Simulation summary

| Crystal | Case | Functional | Remark | Result |
|---|---|---|---|---|
| reaction Zr(CH3)2(Cp)* → Zr(CH3)2* + (Cp)* on Al-terminated D023-ZrAl3(110) | - | r2SCAN+rVV10//rev-vdW-DF2 | the same calculation in rev-vdW-DF2 missed its lab check; a much lower path may exist; DFT didn't follow the whole path | transition-state energy relative to the adsorbed reactant 2.09 eV |
| the reaction Ti(N(CH3)2)4* → Ti(CH3NCH2)(N(CH3)2)3* + H* on Si/Ti-terminated Ti5Si3(0001) | - | r2SCAN+rVV10//rev-vdW-DF2 | the same calculation in rev-vdW-DF2 missed its lab check; run without spin, with rev-vdW-DF2's change with spin added; the program warned about an electronic state | transition-state energy relative to the adsorbed reactant 0.72 eV; TS energy vs. gas-phase reactant -2.87 eV |
| reaction Ru(C2H5)Cp(CO)2* → RuCp(CO)2* + C2H5* on Ru(0001) precovered with 7.5 CO per nm² | 1.59 nm² surface supercell | RPBE//rev-vdW-DF2 | the reactant is unbound in this method, so this means little | transition-state energy relative to the adsorbed reactant 0.79 eV |
| RhCl3* → RhCl2* + Cl* on Rh(111) precovered with 11.9 H/nm² | 1.01 nm² surface supercell | optB88-vdW//rev-vdW-DF2 | the same calculation in rev-vdW-DF2 missed its lab check on clean surfaces' barriers | transition-state energy relative to the adsorbed reactant 0.27 eV; TS energy vs. gas-phase reactant -3.48 eV |
| reaction step c-C5H5* → CHCHCHCHCH* over Ir(100) | - | r2SCAN+rVV10//rev-vdW-DF2 | the same calculation in rev-vdW-DF2 missed its lab check | transition-state energy relative to the adsorbed reactant 0.91 eV |
| reaction Ti(NH2)Cp2* → TiCp2* + NH2* on N/Ti-terminated TiN(100) | - | optB88-vdW//rev-vdW-DF2 | the same calculation in rev-vdW-DF2 missed its lab check | transition-state energy relative to the adsorbed reactant 1.62 eV |
| reaction CH2N* → HCN* + H* on Ru/Si-terminated CsCl-type RuSi(110) precovered with 14.4 Si per nm² | 0.97 nm² surface supercell | rev-vdW-DF2 | this method missed its lab check on clean surfaces' barriers | transition-state energy relative to the adsorbed reactant 1.93 eV; change in apparent activation energy relative to the clean surface, both measured from the gas phase 0.03 eV |
| cyclo[CH2CH2CH2CH2CH2CH2]* → cyclo[CH2CH2CH2CH2CH2CH]* + H* on the Mo/Si-terminated tetragonal MoSi2(110) surface | - | RPBE//rev-vdW-DF2 | the reactant is unbound in this method, so this means little | transition-state energy relative to the adsorbed reactant 1.16 eV |
| AlCl3I(ads) → AlCl2I(ads) + Cl(ads) on Al/Cu-terminated θ-CuAl2(101) | - | r2SCAN+rVV10//rev-vdW-DF2 | the same calculation in rev-vdW-DF2 missed its lab check | transition-state energy relative to the adsorbed reactant 0.00 eV |
| reaction Hf(MeCp)(NH3)* → Hf(NH3)* + (MeCp)* on Hf/N-terminated HfN(100) | - | optB88-vdW//rev-vdW-DF2 | the same calculation in rev-vdW-DF2 missed its lab check; the saddle has no imaginary mode on a rigid slab; DFT didn't follow the whole path | transition-state energy relative to the adsorbed reactant 1.14 eV |
| CH3CH2I* → CH3CHI* + H* on Mo(110) precovered with 5.3 Br/nm² | 1.12 nm² surface supercell | r2SCAN+rVV10//rev-vdW-DF2 | the same calculation in rev-vdW-DF2 missed its lab check on clean surfaces' barriers; the layer rearranges into a higher form than its reference, and a lower one may exist; the path may rise further; only an estimate, as no saddle converged; further bonds break past the saddle; the top lies below the separated reactants or products | transition-state energy relative to the adsorbed reactant 0.38 eV |
| the reaction SiH2Cl2* → SiH2Cl* + Cl* on Ni/Si-terminated NiSi(111) precovered with 1.7 CH2CHCH2 per nm² | 1.16 nm² cell | r2SCAN+rVV10//rev-vdW-DF2 | the same calculation in rev-vdW-DF2 missed its lab check on clean surfaces' barriers; the saddle is mainly another motion than the bond's breaking | transition-state energy relative to the adsorbed reactant 0.00 eV; reverse barrier referenced to the products adsorbed separately 1.58 eV |
| bond-breaking step that turns adsorbed SiFN(CH3)2 into adsorbed SiN(CH3)2 plus fluorine adatom on Co/Si-terminated CoSi2(110) | - | r2SCAN+rVV10//rev-vdW-DF2 | the same calculation in rev-vdW-DF2 missed its lab check; the surface itself rearranges | transition-state energy relative to the adsorbed reactant 0.78 eV |
| splitting of Al(CH2CHCH2)I* into AlI* and CH2CHCH2* on the NiAl(100) surface with aluminum as the outermost layer | - | r2SCAN+rVV10//rev-vdW-DF2 | the same calculation in rev-vdW-DF2 missed its lab check; the saddle has no imaginary mode on a rigid slab; the barrier may be too low, as DFT didn't follow the whole path | transition-state energy relative to the adsorbed reactant 0.10 eV |
| reaction Pt(CH2CHCH2)2* → Pt(CH2CHCH2)* + CH2CHCH2* on Si-terminated PtSi(011) (axes b < a < c) precovered with 3.8 CH3 per nm² | 1.58 nm² surface supercell | RPBE//rev-vdW-DF2 | the layer rearranges into a higher form than its reference, and a lower one may exist; only an estimate, as no saddle converged | transition-state energy relative to the adsorbed reactant 0.32 eV; TS energy vs. gas-phase reactant 0.03 eV; change in apparent activation energy relative to the clean surface, both measured from the gas phase 2.04 eV |
| reaction Ta((CH3)3CN)(N(CH3)2)(NH3)* → Ta((CH3)3CN)(N(CH3)2)(NH2)* + H* on N-terminated ε-TaN(10-11) | - | rev-vdW-DF2 | this method missed its lab check | transition-state energy relative to the adsorbed reactant 0.55 eV |
| SiHCl3* dissociation to SiHCl2* + Cl* over Si-precovered, Si-terminated NiSi2(111) (15.6 adatoms/nm²) | 1.15 nm² surface supercell | RPBE//rev-vdW-DF2 | the saddle is mainly another motion than the bond's breaking; the reactant is unbound in this method, so this means little | transition-state energy relative to the adsorbed reactant 0.86 eV |
| reaction Sc(N(CH3)2)3* → Sc(CH3NCH2)(N(CH3)2)2* + H* on Al/Sc-terminated Al3Sc(111) precovered with 15.3 Al per nm² | 2.03 nm² surface supercell | RPBE//rev-vdW-DF2 | the surface itself rearranges; an adsorbed state may be short-lived; the barrier may be far too high, as the path may not begin at the reactant's lowest pose; only an estimate, as no saddle converged | transition-state energy relative to the adsorbed reactant 1.47 eV |
| reaction Co(iPr-dad)2* → Co(CH3CH(CH3)NCHCNCH(CH3)CH3)(iPr-dad)* + H* on Co/Si-terminated CoSi(100) precovered with 10.2 H per nm² | 1.56 nm² cell, iPr-dad: 1,4-diisopropyl-1,4-diazabutadiene | RPBE//rev-vdW-DF2 | the reactant is unbound in this method, so this means little | transition-state energy relative to the adsorbed reactant 2.31 eV |
| breakdown of CHOH already adsorbed on Al/Ru-terminated RuAl(110) into CH* and OH* | - | optB88-vdW//rev-vdW-DF2 | the same calculation in rev-vdW-DF2 missed its lab check | transition-state energy relative to the adsorbed reactant 0.01 eV |
| the reaction CHCHC* → CHCC* + H* on Si-terminated ZrSi2(021) (axes c < a < b) | - | optB88-vdW//rev-vdW-DF2 | the same calculation in rev-vdW-DF2 missed its lab check; a much lower path may exist | transition-state energy relative to the adsorbed reactant 1.52 eV |
| bond cleavage in Si3H8* giving SiH3SiH2SiH2* + H* on Si-terminated C54-TiSi2(111) after preadsorption of 8.8 Br atoms nm⁻² | 1.36 nm² surface supercell | r2SCAN+rVV10//rev-vdW-DF2 | the same calculation in rev-vdW-DF2 missed its lab check on clean surfaces' barriers; the surface itself rearranges; the layer rearranges into a lower form than its reference; it may split as it lands; the layer has a lower arrangement that the search missed; counts from the reactant's rearranged layer; the top may be too high, as its layer is in a higher form than the reactant's; the search may have missed a lower arrangement of the layer; may include a further rebuilding of the surface; the layer is metastable | transition-state energy relative to the adsorbed reactant 2.37 eV |
| the reaction Pt(CH2CHCH)* → Pt* + CH2CHCH* on Pt(111) | - | r2SCAN+rVV10//rev-vdW-DF2 | the same calculation in rev-vdW-DF2 missed its lab check | transition-state energy relative to the adsorbed reactant 0.68 eV |
| decomposition of SiH2I2* to SiHI2* + H* over silicon-terminated NbSi2(10-12) with preadsorbed fluorine (16.3 atoms/nm²) | 1.53 nm² surface supercell | RPBE//rev-vdW-DF2 | the surface itself rearranges; it may split as it lands; the layer has a lower arrangement that the search missed; the layer rearranges into a higher form than its reference, and a lower one may exist; may include a further rebuilding of the surface; only an estimate, as no saddle converged; the reactant is unbound in this method, so this means little | transition-state energy relative to the adsorbed reactant 2.64 eV |